Task: estimate the r²SCAN+U result for BaCuP<sub>2</sub>O<sub>7</sub> (#2).
Answer: maximum integrated spin magnetization within an atomic sphere 0.75 μB

Task: estimate the r2SCAN meta-GGA result for Co<sub>6</sub>Ge<sub>2</sub>B (#38).
Answer: maximum integrated spin magnetization within an atomic sphere 1.49 μB

Task: estimate the r²SCAN+U result for Ni<sub>2</sub>P<sub>2</sub>O<sub>7</sub> (#12).
Answer: maximum integrated spin magnetization within an atomic sphere 1.74 μB

Q: What does r2SCAN meta-GGA give for Hf<sub>6</sub>CoIr<sub>5</sub> (#10)?
A: The maximum integrated spin magnetization within an atomic sphere is 1.64 μB.

Q: What does r²SCAN+rVV10 give for C<sub>12</sub>H<sub>12</sub>Br<sub>2</sub>MnN<sub>4</sub>O<sub>2</sub> (#15)?
A: The maximum integrated spin magnetization within an atomic sphere is 4.23 μB.

Q: What does r2SCAN meta-GGA give for Na<sub>2</sub>CaUS<sub>4</sub> (#119)?
A: The maximum integrated spin magnetization within an atomic sphere is 1.92 μB.

Task: estimate the r2SCAN meta-GGA result for Ce<sub>2</sub>CrN<sub>3</sub> (#71).
Answer: maximum integrated spin magnetization within an atomic sphere 2.08 μB

Q: What does r2SCAN meta-GGA give for ScMoMn<sub>4</sub> (#216)?
A: The maximum integrated spin magnetization within an atomic sphere is 3.19 μB and the relative energy of the lowest-lying non-altermagnetic spin structure (lowest altermagnet taken as zero) is -50 meV per magnetic atom.

Q: What does r2SCAN meta-GGA give for CaScMg (P4/nmm)?
A: The maximum integrated spin magnetization within an atomic sphere is 0.29 μB.

Q: What does r²SCAN+U+rVV10 give for Cu<sub>3</sub>(TeO<sub>3</sub>)<sub>2</sub>F<sub>2</sub> (#12)?
A: The maximum integrated spin magnetization within an atomic sphere is 0.74 μB.

Task: estimate the r²SCAN+rVV10 result for ULa3Rb4Se8 (R-3m).
Answer: maximum integrated spin magnetization within an atomic sphere 2.72 μB

Task: estimate the r2SCAN meta-GGA result for MnRu<sub>6</sub>Si<sub>5</sub> (#65).
Answer: maximum integrated spin magnetization within an atomic sphere 3.55 μB

Measurements on Mn2N (Pbcn) find an ordered moment of 1.4 μB (ξ-Fe2N type, for Mn, 230 K, neutron diffraction).
Q: What does r2SCAN meta-GGA give for ζ-Mn<sub>2</sub>N?
A: The maximum integrated spin magnetization within an atomic sphere is 3.20 μB and the relative energy of the lowest-lying non-altermagnetic spin structure (lowest altermagnet taken as zero) is -36 meV per magnetic atom.

Task: estimate the r²SCAN+rVV10 result for Tl3PaPu2S6 (C2/m).
Answer: maximum integrated spin magnetization within an atomic sphere 4.96 μB

Q: What does r²SCAN+U+rVV10 give for C<sub>3</sub>H<sub>3</sub>MnNaO<sub>6</sub> (#198)?
A: The maximum integrated spin magnetization within an atomic sphere is 4.30 μB, the average spin splitting within 1 eV below the valence band maximum is 0.002 eV, the average spin splitting in the lowest 1 eV of unoccupied states is 0.012 eV and the relative energy of the lowest-lying non-altermagnetic spin structure (lowest altermagnet taken as zero) is 0.0 meV per magnetic atom.

Q: What does r2SCAN meta-GGA give for Sr<sub>10</sub>MgRu<sub>4</sub>O<sub>20</sub> (#87)?
A: The maximum integrated spin magnetization within an atomic sphere is 1.16 μB, the average spin splitting within 1 eV below the valence band maximum is 0.038 eV, the average spin splitting in the lowest 1 eV of unoccupied states is 0.030 eV and the relative energy of the lowest-lying non-altermagnetic spin structure (lowest altermagnet taken as zero) is -0.3 meV per magnetic atom.

Q: What does r2SCAN meta-GGA give for ScMn<sub>6</sub>P<sub>4</sub> (#187)?
A: The maximum integrated spin magnetization within an atomic sphere is 2.87 μB.

Task: estimate the r2SCAN meta-GGA result for Ce<sub>8</sub>TiS<sub>17</sub> (#12).
Answer: maximum integrated spin magnetization within an atomic sphere 0.59 μB, average spin splitting within 1 eV below the valence band maximum 0.005 eV, average spin splitting in the lowest 1 eV of unoccupied states 0.005 eV and relative energy of the lowest-lying non-altermagnetic spin structure (lowest altermagnet taken as zero) -0.6 meV per magnetic atom

Q: What does r2SCAN meta-GGA give for CsMn(SCN)3 (P21/c)?
A: The maximum integrated spin magnetization within an atomic sphere is 4.09 μB and the relative energy of the lowest-lying non-altermagnetic spin structure (lowest altermagnet taken as zero) is -17 meV per magnetic atom.

Q: What does r²SCAN+U give for Mn<sub>3</sub>(BO<sub>3</sub>)<sub>2</sub> (#58)?
A: The maximum integrated spin magnetization within an atomic sphere is 4.25 μB, the average spin splitting within 1 eV below the valence band maximum is 0.035 eV, the average spin splitting in the lowest 1 eV of unoccupied states is 0.009 eV and the relative energy of the lowest-lying non-altermagnetic spin structure (lowest altermagnet taken as zero) is 0.3 meV per magnetic atom.

Q: What does r²SCAN+U give for MgMnVO<sub>4</sub> (#20)?
A: The maximum integrated spin magnetization within an atomic sphere is 4.00 μB and the relative energy of the lowest-lying non-altermagnetic spin structure (lowest altermagnet taken as zero) is -9.5 meV per magnetic atom.

Q: What does r2SCAN meta-GGA give for NiCu (#8)?
A: The maximum integrated spin magnetization within an atomic sphere is 0.58 μB.

Task: estimate the r2SCAN meta-GGA result for TiCu2Zn3 (P4/mmm).
Answer: maximum integrated spin magnetization within an atomic sphere 0.79 μB

Q: What does r²SCAN+rVV10 give for C<sub>6</sub>H<sub>12</sub>MnN<sub>8</sub>O<sub>2</sub> (#15)?
A: The maximum integrated spin magnetization within an atomic sphere is 4.09 μB, the average spin splitting within 1 eV below the valence band maximum is 0.012 eV and the average spin splitting in the lowest 1 eV of unoccupied states is 0.001 eV.

Q: What does r2SCAN meta-GGA give for Zr<sub>3</sub>Mn<sub>4</sub>Ge<sub>4</sub> (#71)?
A: The maximum integrated spin magnetization within an atomic sphere is 3.29 μB and the relative energy of the lowest-lying non-altermagnetic spin structure (lowest altermagnet taken as zero) is -62 meV per magnetic atom.

Q: What does r²SCAN+U give for MnRh2O4 (Fd-3m)?
A: The maximum integrated spin magnetization within an atomic sphere is 4.04 μB.

Q: What does r²SCAN+rVV10 give for Na2AgSnCl8 (P-1)?
A: The maximum integrated spin magnetization within an atomic sphere is 0.37 μB.

Task: estimate the r²SCAN+U+rVV10 result for RbNaFe<sub>2</sub>Br<sub>8</sub> (#12).
Answer: maximum integrated spin magnetization within an atomic sphere 3.89 μB

Task: estimate the r2SCAN meta-GGA result for Sc2FeAl8 (P4/mmm).
Answer: maximum integrated spin magnetization within an atomic sphere 1.52 μB

Q: What does r2SCAN meta-GGA give for PaVSiO<sub>6</sub> (#149)?
A: The maximum integrated spin magnetization within an atomic sphere is 1.44 μB.

Task: estimate the r2SCAN meta-GGA result for CrNiPdPt (I-4m2).
Answer: maximum integrated spin magnetization within an atomic sphere 3.07 μB

Task: estimate the r2SCAN meta-GGA result for CsGdCr<sub>2</sub>O<sub>8</sub> (#164).
Answer: maximum integrated spin magnetization within an atomic sphere 6.85 μB